r²SCAN predicts that the (10-1) surface of Sr3Al3N5 (P-1) has a VBM depth below vacuum of 2.52 eV.
r2SCAN+rVV10 gives olivine-type magnesium thioaluminate(1 0 0) surface a VBM depth below vacuum of 6.65 eV.
r²SCAN gives the (10$\bar{1}$0) facet of CaAl$_2$O$_4$ (monocalcium aluminate) (P6$_3$22, no. 182) a VBM depth below vacuum of 5.45 eV.
r2SCAN+rVV10 gives the (0001) surface of HfSe2 (P-3m1) a VBM depth below vacuum of 5.87 eV.
r2SCAN+rVV10 gives BaCa$_2$P$_2$(10$\bar{1}$1) surface (P$\bar{3}$m1, no. 164) a VBM depth below vacuum of 3.39 eV.
r2SCAN+rVV10 predicts that CaPb$_3$Se$_4$(2 0 1) surface (Cmmm, no. 65) has a VBM depth below vacuum of 4.60 eV.
r2SCAN+D4 predicts that the (0 1 0) facet of SiSe (silicon monoselenide) (Cmc2$_1$, no. 36) has a VBM depth below vacuum of 4.91 eV.
r²SCAN gives Ag$_4$O$_4$SeTe(1 0 0) surface (P2$_1$3, no. 198) a VBM depth below vacuum of 6.25 eV.
r2SCAN+rVV10 predicts that the (0 0 1) facet of SrIn$_2$O$_4$ (strontium indate) (Pnma, no. 62) has a VBM depth below vacuum of 5.60 eV.
r²SCAN predicts that LaNaO$_7$Ta$_2$(0 0 1) surface (I$\bar{4}$m2, no. 119) has a VBM depth below vacuum of 4.50 eV.
r2SCAN+U gives Ag$_2$MnO$_4$Zn(0 0 1) surface (P2/c, no. 13) a VBM depth below vacuum of 5.46 eV.
r²SCAN gives CdCsLuTe$_3$(0 1 0) surface (Cmcm, no. 63) a VBM depth below vacuum of 2.72 eV.
r2SCAN+rVV10 gives GaS$_3$Sc(0 1 0) surface (Cmc2$_1$, no. 36) a VBM depth below vacuum of 6.90 eV.
r2SCAN+rVV10 predicts that thallium indium disulfide-III(0001) surface (P6$_3$/mmc, no. 194) has a VBM depth below vacuum of 4.53 eV.
r²SCAN gives MnS$_4$Sc$_2$(1 0 0) surface (Fd$\bar{3}$m, no. 227) a VBM depth below vacuum of 5.97 eV.
r²SCAN predicts that Ag$_2$HgS$_2$Se$_2$Si(1 0 0) surface (C2, no. 5) has a VBM depth below vacuum of 5.14 eV.